Relaxed structures from a DFT study of these cases:
- a Ga dangling bond (backed by three N) with added F near the interface of Si3N4 on the polar faces of GaN
- a Ga dangling bond (backed by three N) near the interface of Si3N4 on the polar faces of GaN

They can include metastable forms and reference structures, such as a clean host or a free molecule. Learned potentials proposed many of the starting structures, and made any amorphous part.

A periodic cell (FGa75H20N146Si50, charge +1, net moment 1 μB), relaxed in r2SCAN:
292
Lattice="11.4786 0 0 -0.4415 11.4701 0 -0.2932 -0.2245 23.9293" pbc="T T T"
H 7.238 10.313 0.027
N 10.163 1.234 0.444
N 0.038 6.632 0.539
N 9.186 4.406 0.683
N 1.689 0.439 0.843
N 6.995 1.971 0.8
N 3.84 2.718 0.835
N 0.765 3.57 0.833
N 6.133 4.984 0.758
N 2.171 8.863 0.83
N 10.543 9.641 0.781
N 4.304 11.097 0.786
N 3.06 5.782 0.862
N 8.307 7.36 0.925
N 5.268 8.085 0.892
N 7.419 10.41 1.015
Ga 8.741 2.504 1.246
Ga 10.139 7.844 1.34
Ga 9.236 10.977 1.312
Ga 6.53 0.28 1.448
Ga 0.405 1.684 1.355
Ga 5.692 3.178 1.403
Ga 10.953 4.88 1.412
Ga 4.756 6.268 1.405
Ga 1.788 7.036 1.359
Ga 0.845 10.189 1.382
Ga 3.375 0.908 1.454
Ga 2.586 4.091 1.458
Ga 7.848 5.565 1.452
Ga 3.921 9.344 1.491
Ga 7.002 8.62 1.556
N 0.361 1.752 3.336
N 8.801 2.516 3.267
N 10.972 4.843 3.335
N 1.697 7.1 3.348
N 10.111 7.856 3.306
N 9.225 10.947 3.295
N 6.537 0.207 3.404
N 3.478 0.959 3.407
N 5.657 3.272 3.367
N 2.574 4.013 3.404
N 7.879 5.56 3.375
N 4.819 6.328 3.38
N 3.914 9.374 3.412
N 0.82 10.134 3.361
N 7.007 8.622 3.462
Ga 7.017 2.01 3.948
Ga 1.686 0.462 3.981
Ga 10.096 1.249 3.982
Ga 3.904 2.746 4.022
Ga 0.807 3.521 3.989
Ga 9.215 4.279 3.974
Ga 6.107 5.043 4.011
Ga 3.029 5.818 3.972
Ga -0.047 6.612 4.008
Ga 8.357 7.345 4.007
Ga 2.127 8.871 4.014
Ga 10.536 9.656 3.965
Ga 7.462 10.437 3.997
Ga 5.234 8.093 4.05
Ga 4.347 11.168 4.051
N 7.014 2.006 5.925
N 0.813 3.527 5.95
N 9.22 4.292 5.931
N 3.028 5.821 5.944
N 10.536 9.659 5.93
N 1.695 0.473 5.962
N 10.099 1.241 5.95
N 3.906 2.758 5.98
N 6.121 5.051 5.958
N -0.06 6.597 5.96
N 8.35 7.359 5.954
N 5.233 8.111 5.99
N 2.138 8.888 5.968
N 7.462 10.428 5.956
N 4.348 11.174 6.002
Ga 6.569 0.228 6.577
Ga 3.453 0.981 6.615
Ga 0.384 1.75 6.609
Ga 8.77 2.511 6.574
Ga 5.681 3.263 6.576
Ga 2.579 4.042 6.587
Ga 10.985 4.804 6.584
Ga 7.891 5.57 6.555
Ga 4.789 6.315 6.59
Ga 1.717 7.099 6.585
Ga 10.11 7.891 6.591
Ga 7.011 8.638 6.564
Ga 3.901 9.384 6.601
Ga 0.816 10.163 6.604
Ga 9.227 10.928 6.591
N 6.561 0.22 8.548
N 8.765 2.52 8.534
N 5.676 3.265 8.533
N 10.998 4.808 8.543
N 7.888 5.59 8.5
N 4.793 6.312 8.545
N 1.722 7.108 8.534
N 10.116 7.92 8.55
N 7.005 8.646 8.519
N 3.458 0.984 8.593
N 0.395 1.75 8.591
N 2.58 4.043 8.553
N 3.901 9.373 8.553
N 0.826 10.162 8.583
N 9.233 10.931 8.558
Ga 9.211 4.323 9.122
Ga 6.136 5.043 9.146
Ga -0.047 6.616 9.133
Ga 8.345 7.375 9.111
Ga 5.242 8.1 9.128
Ga 7.462 10.424 9.147
Ga 4.347 11.152 9.145
Ga 10.091 1.251 9.181
Ga 6.999 2.009 9.171
Ga 3.91 2.791 9.188
Ga 0.839 3.536 9.237
Ga 3.018 5.822 9.192
Ga 2.139 8.875 9.214
Ga 1.698 0.457 9.25
Ga 10.557 9.694 9.265
N 8.352 7.411 11.048
N 10.07 1.268 11.126
N 6.993 1.997 11.143
N 9.196 4.37 11.054
N 6.146 5.02 11.098
N 3.015 5.824 11.142
N -0.054 6.651 11.059
N 5.263 8.079 11.088
N 7.456 10.43 11.12
N 4.323 11.108 11.118
N 3.908 2.793 11.161
N 0.833 3.548 11.243
N 2.157 8.851 11.179
N 1.722 0.44 11.263
N 10.576 9.759 11.304
Ga 3.503 0.99 11.63
Ga 7.015 8.635 11.63
Ga 6.527 0.205 11.683
Ga 8.776 2.591 11.691
Ga 10.96 4.885 11.658
Ga 7.871 5.653 11.703
Ga 4.804 6.277 11.697
Ga 10.113 7.92 11.729
Ga 3.932 9.299 11.746
Ga 5.682 3.262 11.8
Ga 1.681 7.064 11.815
Ga 9.163 11.016 11.837
Ga 0.352 1.738 11.852
Ga 2.604 4.081 11.935
Ga 0.938 10.112 12.02
H 0.202 1.498 13.38
F 4.018 1.145 13.54
N 8.897 2.94 13.55
N 6.263 -0.071 13.557
N 10.747 5.211 13.585
N 8.056 5.871 13.635
N 5.041 6.172 13.596
N 10.025 7.865 13.636
N 1.398 7.12 13.737
N 7.018 8.589 13.657
N 5.582 3.205 13.818
N 2.96 4.317 13.8
N 4.046 8.727 13.758
N 8.539 11.324 13.913
H -0.073 4.532 14.012
N 1.558 9.813 13.959
H 6.551 3.406 14.082
Si 9.087 4.588 14.079
Si 8.453 7.482 14.178
Si 5.451 7.669 14.231
H 4.179 9.661 14.173
Si 4.581 4.673 14.342
Si -0.218 6.832 14.272
Si 7.002 10.425 14.312
H 0.43 2.649 14.428
Si 5.508 1.205 14.536
Si 2.358 8.331 14.495
H 9.337 10.918 14.46
Si 8.739 1.612 14.655
N 0.527 3.39 15.127
N 7.125 1.436 15.222
Si 2.167 3.89 15.256
Si 0.879 10.593 15.255
N 1.487 0.801 15.496
N 9.155 4.328 15.74
N 10.656 10.613 15.677
N 10.032 1.796 15.843
N 3.355 2.709 15.832
N 4.634 0.381 15.898
N 5.699 7.626 15.919
N 8.476 7.872 15.875
N 6.6 10.116 15.925
N -0.392 6.774 16.014
Si 10.562 3.427 16.135
N 4.703 4.821 16.076
N 2.802 8.031 16.167
Si -0.152 0.786 16.262
Si 2.997 1.149 16.276
H 9.035 5.115 16.366
N 1.944 5.23 16.396
Si 7.038 8.543 16.516
Si 9.822 7.577 16.918
Si 4.366 7.905 16.917
N 1.292 10.026 16.893
Si 5.289 10.845 16.897
H 6.397 2.005 17.038
Si 4.532 3.316 16.954
Si 3.442 5.369 17.201
Si 0.487 5.714 17.151
Si -0.363 10.192 17.305
N 4.262 9.552 17.531
N 11.038 4.173 17.582
Si 2.516 9.167 17.609
N 5.681 2.321 17.695
H 6.807 6.043 17.847
N 2.584 1.326 17.923
N -0.168 0.313 17.989
N 10.315 8.905 17.951
N 9.392 6.423 18.091
N 4.059 6.673 18.101
N 6.858 0.091 18.162
N 3.5 3.972 18.183
N 7.097 8.735 18.196
H 2.04 0.588 18.343
N 0.6 6.72 18.581
H 8.7 2.12 18.704
Si 7.923 5.978 18.805
Si 2.672 2.707 18.928
Si 7.372 10.343 18.901
Si 10.049 3.862 19.038
Si 5.906 1.25 19.141
N 9.625 2.185 19.119
N 8.348 4.408 19.327
N 2.103 8.835 19.334
Si 10.353 0.671 19.421
Si 10.565 6.489 19.377
N 8.979 10.653 19.512
Si 10.113 9.28 19.657
Si 4.275 6.254 19.83
Si 6.502 8.102 19.76
Si 1.604 7.247 19.934
N 4.977 -0.088 19.95
N 1.299 3.007 19.956
N 3.817 2.278 20.11
N 10.925 4.947 20.061
N 5.427 4.883 20.16
N 2.563 5.837 20.262
N 7.501 6.835 20.267
N 9.899 7.752 20.32
N 4.889 7.902 20.284
N 6.636 9.74 20.335
N 6.401 2.454 20.352
Si 7.115 4.018 20.433
N 2.141 0.303 20.506
Si 1.122 4.631 20.605
N -0.028 9.875 20.607
Si 1.717 10.048 20.589
Si 4.895 3.349 20.748
Si 3.776 0.722 20.795
Si 4.777 9.723 20.814
N 10.987 0.924 21.133
Si 1.13 1.583 21.052
H -0.387 10.692 21.12
Si 8.7 7.356 21.481
H 0.169 8.218 21.516
N 0.707 7.352 21.553
N 3.137 9.865 21.682
Si 7.26 10.084 21.932
N 8.363 0.275 22.152
N 7.365 4.284 22.17
N 0.774 4.817 22.314
N 8.208 8.733 22.326
N 4.519 3.625 22.406
N 9.553 6.012 22.363
N 5.527 10.134 22.416
H 7.563 0.818 22.499
N 4.077 0.93 22.471
Si 9.804 1.251 22.5
N 1.675 2.29 22.534
N 10.122 3.024 22.519
H 5.498 6.111 22.553
Si -0.156 6.227 22.647
Si 8.971 4.385 22.834
Si 5.788 4.714 22.936
Si 3.428 2.398 23.043
Si 0.381 3.343 23.04
Si 4.05 10.822 22.966
H 1.938 8.639 23.737
H 10.182 9.402 23.689
H 7.957 7.296 23.844
H 5.014 7.92 23.801

A periodic cell (FGa75H20N146Si50, charge +2), relaxed in r2SCAN:
292
Lattice="11.4786 0 0 -0.4415 11.4701 0 -0.2932 -0.2245 23.9293" pbc="T T T"
H 7.227 10.332 0.026
N 10.161 1.231 0.445
N 0.036 6.631 0.535
N 9.183 4.402 0.681
N 6.131 4.985 0.75
N 6.991 1.972 0.792
N 3.839 2.719 0.831
N 0.761 3.569 0.832
N 2.17 8.868 0.822
N 10.54 9.643 0.775
N 4.301 11.099 0.788
N 1.686 0.45 0.885
N 3.054 5.784 0.894
N 8.304 7.362 0.92
N 5.265 8.089 0.884
N 7.416 10.415 1.014
Ga 8.735 2.505 1.251
Ga 10.132 7.848 1.339
Ga 9.231 10.978 1.317
Ga 0.383 1.699 1.37
Ga 5.694 3.182 1.405
Ga 10.947 4.881 1.414
Ga 7.848 5.567 1.449
Ga 4.771 6.275 1.402
Ga 1.771 7.05 1.364
Ga 0.838 10.179 1.382
Ga 6.53 0.285 1.454
Ga 3.392 0.915 1.465
Ga 2.577 4.076 1.462
Ga 3.92 9.346 1.494
Ga 7.001 8.624 1.552
N 0.357 1.76 3.339
N 8.798 2.522 3.264
N 10.969 4.85 3.332
N 1.694 7.109 3.342
N 10.111 7.865 3.301
N 9.223 10.956 3.294
N 6.534 0.217 3.404
N 3.474 0.969 3.408
N 5.655 3.281 3.363
N 2.571 4.022 3.401
N 7.877 5.567 3.37
N 4.814 6.337 3.37
N 3.911 9.384 3.41
N 0.819 10.145 3.353
N 7.005 8.631 3.456
Ga 1.683 0.472 3.99
Ga 10.089 1.256 3.988
Ga 7.016 2.019 3.954
Ga 3.905 2.758 4.026
Ga 0.802 3.532 3.994
Ga 9.212 4.286 3.975
Ga 6.106 5.052 4.01
Ga 3.026 5.829 3.975
Ga -0.053 6.62 4.009
Ga 8.355 7.355 4.004
Ga 5.233 8.105 4.047
Ga 2.126 8.882 4.015
Ga 10.531 9.664 3.967
Ga 7.459 10.446 4
Ga 4.347 11.177 4.055
N 7.012 2.021 5.924
N 0.811 3.541 5.949
N 9.22 4.302 5.927
N 3.022 5.838 5.938
N 8.35 7.376 5.946
N 10.536 9.674 5.927
N 1.692 0.488 5.964
N 10.096 1.255 5.952
N 3.905 2.776 5.979
N 6.118 5.069 5.954
N -0.062 6.61 5.958
N 5.231 8.129 5.981
N 2.133 8.904 5.964
N 7.46 10.444 5.954
N 4.344 11.192 6.001
Ga 7.894 5.587 6.547
Ga 6.568 0.244 6.58
Ga 3.45 1 6.616
Ga 0.38 1.765 6.614
Ga 8.765 2.524 6.582
Ga 5.683 3.279 6.578
Ga 2.576 4.059 6.587
Ga 10.981 4.818 6.587
Ga 4.784 6.337 6.582
Ga 1.712 7.116 6.587
Ga 10.108 7.906 6.591
Ga 7.011 8.653 6.561
Ga 3.897 9.4 6.598
Ga 0.813 10.178 6.609
Ga 9.226 10.942 6.594
N 6.559 0.239 8.546
N 8.758 2.534 8.54
N 5.681 3.289 8.535
N 2.576 4.066 8.55
N 10.995 4.824 8.545
N 7.898 5.612 8.485
N 4.783 6.346 8.53
N 1.717 7.129 8.534
N 10.117 7.94 8.548
N 7.005 8.664 8.514
N 3.894 9.399 8.546
N 3.454 1.014 8.593
N 0.391 1.77 8.595
N 0.825 10.183 8.588
N 9.233 10.948 8.556
Ga 9.205 4.337 9.125
Ga 6.138 5.086 9.114
Ga -0.051 6.634 9.136
Ga 8.347 7.393 9.108
Ga 5.24 8.133 9.122
Ga 7.462 10.443 9.146
Ga 4.344 11.176 9.135
Ga 1.694 0.479 9.247
Ga 10.087 1.267 9.187
Ga 6.993 2.02 9.19
Ga 3.913 2.824 9.18
Ga 0.837 3.555 9.239
Ga 3.015 5.845 9.184
Ga 2.14 8.896 9.218
Ga 10.553 9.713 9.27
N 6.146 5.102 11.04
N 8.361 7.431 11.046
N 10.07 1.284 11.131
N 9.187 4.378 11.056
N 3.014 5.847 11.139
N -0.056 6.666 11.063
N 5.26 8.133 11.082
N 7.459 10.446 11.11
N 4.306 11.145 11.102
N 6.977 1.998 11.172
N 3.923 2.838 11.164
N 0.838 3.568 11.249
N 2.16 8.872 11.185
N 1.728 0.468 11.275
N 10.575 9.778 11.312
Ga 3.515 1.035 11.573
Ga 7.023 8.654 11.62
Ga 6.511 0.187 11.718
Ga 8.766 2.596 11.703
Ga 10.951 4.898 11.658
Ga 7.865 5.673 11.697
Ga 4.803 6.334 11.668
Ga 10.115 7.937 11.736
Ga 5.719 3.348 11.778
Ga 1.679 7.084 11.807
Ga 3.934 9.345 11.763
Ga 9.154 11.035 11.846
Ga 0.346 1.759 11.857
Ga 2.614 4.106 11.921
Ga 0.935 10.129 12.015
H 0.202 1.513 13.383
N 5.758 11.07 13.516
F 4.41 1.38 13.594
N 8.891 2.932 13.559
N 5.745 3.749 13.629
N 10.737 5.2 13.588
N 8.053 5.874 13.627
N 4.925 6.328 13.578
N 10.036 7.857 13.645
N 1.41 7.097 13.743
N 7.054 8.553 13.665
N 2.991 4.333 13.826
N 4.019 8.789 13.777
N 8.5 11.321 13.918
H -0.09 4.516 14.007
N 1.532 9.792 13.964
Si 9.057 4.578 14.08
H 6.405 3.237 14.215
Si 8.464 7.458 14.185
Si 5.439 7.767 14.235
H 4.131 9.736 14.157
Si 4.628 4.827 14.333
Si -0.217 6.813 14.276
Si 7.041 10.314 14.294
H 0.424 2.639 14.425
Si 2.364 8.326 14.497
H 9.31 10.954 14.466
Si 5.617 0.794 14.602
Si 8.609 1.628 14.679
N 6.982 1.618 15.143
N 0.524 3.368 15.138
Si 2.163 3.873 15.28
Si 0.86 10.571 15.262
N 1.479 0.778 15.495
N 9.154 4.339 15.742
N 10.641 10.596 15.688
N 9.982 1.783 15.844
N 3.349 2.684 15.824
N 4.606 0.227 15.931
N 5.701 7.628 15.922
N 8.487 7.846 15.886
N 6.626 10.1 15.942
N -0.381 6.759 16.022
Si 10.537 3.409 16.13
N 4.705 4.824 16.075
N 2.808 8.018 16.175
Si -0.19 0.775 16.252
Si 2.997 1.108 16.27
H 9.04 5.125 16.367
N 1.944 5.208 16.412
Si 7.055 8.521 16.532
Si 4.561 3.295 16.921
Si 9.834 7.563 16.926
Si 4.369 7.868 16.932
N 1.29 10.007 16.902
H 6.361 1.96 16.973
Si 5.289 10.758 16.958
Si 3.447 5.342 17.213
Si 0.479 5.689 17.156
Si -0.365 10.185 17.314
N 11.029 4.149 17.584
Si 2.508 9.136 17.618
N 4.267 9.484 17.597
N 5.66 2.254 17.668
N 2.587 1.296 17.918
H 6.81 6.032 17.853
N -0.176 0.306 17.991
N 10.324 8.89 17.964
N 9.4 6.412 18.103
N 4.059 6.642 18.114
N 6.858 0.051 18.174
N 3.518 3.93 18.162
N 7.107 8.709 18.213
H 1.981 0.585 18.3
N 0.603 6.691 18.589
H 8.719 2.097 18.653
Si 7.928 5.963 18.807
Si 2.68 2.676 18.922
Si 7.382 10.317 18.916
Si 10.046 3.839 19.039
Si 5.904 1.227 19.129
N 9.614 2.166 19.132
N 8.352 4.394 19.328
N 2.093 8.81 19.343
Si 10.35 0.658 19.428
Si 10.569 6.468 19.387
N 8.984 10.634 19.525
Si 10.118 9.266 19.665
Si 4.279 6.236 19.839
Si 6.503 8.082 19.773
Si 1.607 7.223 19.937
N 4.977 -0.108 19.952
N 1.309 2.987 19.954
N 3.818 2.258 20.109
N 10.932 4.923 20.066
N 5.43 4.865 20.154
N 6.399 2.438 20.335
N 2.566 5.811 20.265
N 7.509 6.817 20.277
N 9.901 7.735 20.33
N 4.892 7.878 20.298
N 6.638 9.718 20.346
Si 7.121 3.995 20.429
N 2.14 0.284 20.503
Si 1.133 4.61 20.606
N -0.029 9.855 20.627
Si 1.717 10.029 20.594
Si 4.897 3.33 20.742
Si 3.775 0.703 20.793
Si 4.779 9.707 20.82
Si 1.129 1.563 21.05
N 10.986 0.909 21.136
H -0.39 10.671 21.139
N 0.703 7.329 21.549
Si 8.702 7.337 21.494
H 0.18 8.206 21.521
N 3.135 9.85 21.688
Si 7.262 10.068 21.941
N 8.363 0.26 22.158
N 7.365 4.265 22.165
N 0.781 4.801 22.317
N 8.211 8.717 22.334
N 4.518 3.613 22.399
N 9.556 5.993 22.362
N 5.527 10.12 22.422
H 7.563 0.8 22.511
N 4.075 0.917 22.469
Si 9.801 1.239 22.503
N 1.669 2.267 22.539
N 10.121 3.012 22.517
H 5.496 6.098 22.538
Si -0.157 6.21 22.65
Si 8.968 4.369 22.835
Si 5.789 4.704 22.928
Si 3.431 2.387 23.04
Si 0.374 3.327 23.04
Si 4.052 10.813 22.969
H 1.94 8.643 23.73
H 10.175 9.403 23.683
H 7.952 7.304 23.84
H 5.012 7.93 23.793

A periodic cell (FGa75H20N146Si50), relaxed in r2SCAN:
292
Lattice="11.4786 0 0 -0.4415 11.4701 0 -0.2932 -0.2245 23.9293" pbc="T T T"
H 7.231 10.323 0.028
N 10.158 1.228 0.448
N 0.034 6.626 0.541
N 9.181 4.399 0.684
N 1.684 0.436 0.845
N 6.99 1.968 0.8
N 3.835 2.714 0.832
N 0.76 3.564 0.833
N 6.13 4.981 0.754
N 2.166 8.861 0.83
N 10.538 9.638 0.782
N 4.299 11.094 0.787
N 3.056 5.78 0.862
N 8.303 7.357 0.925
N 5.263 8.083 0.889
N 7.415 10.41 1.017
Ga 8.736 2.5 1.248
Ga 10.135 7.84 1.341
Ga 9.231 10.975 1.316
Ga 0.4 1.681 1.359
Ga 5.687 3.176 1.401
Ga 10.949 4.875 1.412
Ga 4.753 6.264 1.401
Ga 1.782 7.033 1.359
Ga 0.84 10.186 1.384
Ga 6.524 0.279 1.45
Ga 3.37 0.906 1.454
Ga 2.581 4.088 1.455
Ga 7.844 5.561 1.45
Ga 3.915 9.341 1.492
Ga 6.998 8.618 1.553
N 0.355 1.753 3.338
N 8.796 2.516 3.267
N 10.967 4.843 3.335
N 1.691 7.102 3.347
N 10.107 7.858 3.306
N 9.221 10.949 3.297
N 6.531 0.209 3.404
N 3.472 0.961 3.406
N 5.652 3.274 3.364
N 2.569 4.014 3.402
N 7.875 5.561 3.374
N 4.815 6.33 3.376
N 3.908 9.376 3.411
N 0.815 10.135 3.361
N 7.003 8.624 3.458
Ga 1.68 0.464 3.986
Ga 10.09 1.25 3.989
Ga 7.012 2.012 3.952
Ga 3.9 2.749 4.023
Ga 0.802 3.523 3.993
Ga 9.211 4.279 3.977
Ga 6.102 5.044 4.012
Ga 3.024 5.82 3.972
Ga -0.052 6.613 4.011
Ga 8.353 7.347 4.007
Ga 5.23 8.096 4.049
Ga 2.121 8.873 4.017
Ga 10.531 9.657 3.971
Ga 7.456 10.44 4.001
Ga 4.341 11.171 4.053
N 7.009 2.012 5.923
N 9.216 4.294 5.93
N 3.02 5.828 5.939
N 10.532 9.665 5.933
N 1.688 0.479 5.963
N 10.093 1.247 5.954
N 3.902 2.766 5.976
N 0.808 3.532 5.951
N 6.117 5.058 5.956
N -0.066 6.601 5.961
N 8.347 7.367 5.95
N 5.229 8.12 5.984
N 2.13 8.895 5.968
N 7.457 10.435 5.955
N 4.342 11.182 6
Ga 6.564 0.235 6.584
Ga 3.446 0.991 6.618
Ga 0.378 1.755 6.621
Ga 8.762 2.515 6.586
Ga 5.677 3.269 6.584
Ga 2.575 4.049 6.591
Ga 10.979 4.809 6.592
Ga 7.89 5.577 6.555
Ga 4.782 6.326 6.588
Ga 1.711 7.106 6.591
Ga 10.105 7.898 6.599
Ga 7.007 8.645 6.567
Ga 3.894 9.391 6.604
Ga 0.811 10.171 6.616
Ga 9.222 10.934 6.6
N 6.555 0.23 8.545
N 8.755 2.525 8.541
N 5.674 3.276 8.534
N 2.574 4.055 8.55
N 10.991 4.816 8.546
N 7.892 5.601 8.491
N 4.783 6.332 8.533
N 1.714 7.12 8.535
N 7.001 8.655 8.516
N 3.892 9.386 8.547
N 3.45 1.002 8.584
N 0.388 1.758 8.598
N 10.113 7.932 8.553
N 0.822 10.175 8.592
N 9.229 10.939 8.559
Ga 9.202 4.327 9.135
Ga 6.132 5.067 9.134
Ga -0.053 6.625 9.144
Ga 8.341 7.384 9.119
Ga 5.236 8.119 9.133
Ga 4.336 11.168 9.145
Ga 10.083 1.258 9.199
Ga 6.987 2.013 9.2
Ga 3.906 2.806 9.198
Ga 0.835 3.545 9.247
Ga 3.014 5.834 9.195
Ga 2.137 8.886 9.227
Ga 7.456 10.434 9.157
Ga 1.699 0.47 9.266
Ga 10.55 9.706 9.283
N 10.063 1.274 11.137
N 9.185 4.369 11.062
N 6.143 5.072 11.056
N 3.01 5.838 11.136
N -0.059 6.659 11.066
N 8.353 7.421 11.051
N 5.257 8.114 11.085
N 7.454 10.435 11.113
N 4.301 11.132 11.095
N 6.973 1.993 11.168
N 3.905 2.817 11.158
N 0.828 3.558 11.243
N 2.157 8.864 11.188
N 1.73 0.458 11.279
N 10.57 9.771 11.316
Ga 3.52 1.022 11.644
Ga 7.014 8.645 11.639
Ga 6.504 0.184 11.718
Ga 8.758 2.587 11.722
Ga 10.951 4.889 11.667
Ga 7.858 5.66 11.706
Ga 4.8 6.31 11.693
Ga 10.111 7.93 11.743
Ga 5.687 3.319 11.817
Ga 1.681 7.074 11.822
Ga 3.935 9.334 11.769
Ga 0.344 1.749 11.86
Ga 2.602 4.096 11.946
Ga 9.145 11.028 11.874
Ga 0.936 10.124 12.03
H 0.205 1.501 13.385
N 5.75 11.135 13.52
F 4.206 1.202 13.566
N 8.889 2.933 13.57
N 10.746 5.204 13.591
N 8.051 5.862 13.633
N 4.962 6.275 13.586
N 10.023 7.856 13.648
N 5.604 3.498 13.696
N 1.393 7.129 13.742
N 7.037 8.558 13.667
N 2.936 4.35 13.803
N 4.023 8.775 13.775
N 8.51 11.311 13.904
H -0.079 4.522 14.019
N 1.541 9.817 13.967
H 6.543 3.555 14.074
Si 9.074 4.575 14.084
Si 8.45 7.459 14.185
Si 5.431 7.723 14.237
H 4.156 9.722 14.154
Si 4.582 4.745 14.306
Si -0.218 6.823 14.278
Si 7.019 10.355 14.303
H 0.415 2.637 14.431
Si 2.359 8.338 14.499
H 9.31 10.939 14.462
Si 5.605 0.903 14.597
Si 8.603 1.636 14.711
N 0.52 3.369 15.138
N 7.027 1.532 15.245
Si 2.171 3.869 15.251
Si 0.862 10.586 15.266
N 1.469 0.789 15.51
N 9.164 4.342 15.745
N 10.641 10.598 15.691
N 3.353 2.676 15.818
N 4.606 0.258 15.927
N 9.987 1.785 15.861
N 5.692 7.619 15.926
N 8.477 7.842 15.886
N 6.621 10.091 15.942
N -0.389 6.763 16.023
Si 10.547 3.409 16.134
N 4.682 4.821 16.061
N 2.799 8.029 16.174
Si -0.187 0.779 16.261
Si 2.995 1.122 16.277
H 9.05 5.127 16.37
N 1.936 5.205 16.406
Si 7.042 8.518 16.527
Si 4.543 3.293 16.913
Si 9.825 7.564 16.924
Si 4.36 7.874 16.928
N 1.287 10.014 16.906
Si 5.29 10.781 16.934
H 6.353 1.966 16.961
Si 3.44 5.338 17.199
Si 0.483 5.691 17.154
Si -0.368 10.185 17.315
N 11.026 4.154 17.588
Si 2.514 9.149 17.614
N 4.27 9.498 17.588
N 5.664 2.272 17.671
N 2.589 1.297 17.929
H 6.8 6.035 17.856
N -0.182 0.302 17.998
N 10.317 8.892 17.963
N 9.389 6.413 18.1
N 4.048 6.645 18.108
N 6.862 0.056 18.174
N 3.514 3.941 18.171
N 7.104 8.708 18.211
H 2.022 0.57 18.336
H 8.732 2.095 18.621
N 0.595 6.697 18.59
Si 7.92 5.966 18.809
Si 2.674 2.689 18.916
Si 7.377 10.317 18.911
Si 10.042 3.844 19.039
Si 5.911 1.238 19.115
N 9.607 2.167 19.136
N 8.342 4.396 19.327
N 2.092 8.817 19.344
Si 10.345 0.657 19.428
Si 10.561 6.47 19.383
N 8.978 10.632 19.531
Si 10.115 9.264 19.666
Si 4.267 6.236 19.829
Si 6.495 8.08 19.769
N 1.29 2.991 19.946
Si 1.6 7.228 19.937
N 4.974 -0.095 19.951
N 3.788 2.275 20.133
N 10.915 4.928 20.069
N 5.424 4.871 20.165
N 6.387 2.441 20.34
N 2.556 5.817 20.268
N 7.498 6.817 20.278
N 9.899 7.735 20.329
N 4.884 7.881 20.294
N 6.631 9.719 20.343
Si 7.109 3.999 20.427
N 2.138 0.286 20.514
Si 1.116 4.613 20.601
N -0.032 9.859 20.626
Si 1.714 10.033 20.596
Si 4.888 3.336 20.742
Si 3.772 0.714 20.793
Si 4.774 9.714 20.813
Si 1.128 1.573 21.046
N 10.984 0.914 21.137
H -0.389 10.68 21.131
Si 8.698 7.341 21.485
H 0.172 8.206 21.524
N 0.706 7.337 21.561
N 3.135 9.85 21.689
Si 7.257 10.067 21.936
N 8.361 0.259 22.158
N 7.363 4.264 22.168
N 0.77 4.804 22.314
N 8.206 8.718 22.335
N 4.52 3.613 22.406
N 9.549 5.999 22.369
N 5.525 10.124 22.421
H 7.559 0.804 22.499
N 4.073 0.919 22.472
Si 9.801 1.24 22.5
N 1.67 2.28 22.532
N 10.117 3.012 22.523
H 5.503 6.102 22.55
Si -0.16 6.214 22.647
Si 8.966 4.372 22.833
Si 5.788 4.703 22.929
Si 3.425 2.39 23.037
Si 0.378 3.331 23.039
Si 4.047 10.812 22.965
H 1.933 8.637 23.737
H 10.174 9.399 23.69
H 7.955 7.297 23.844
H 5.008 7.921 23.799
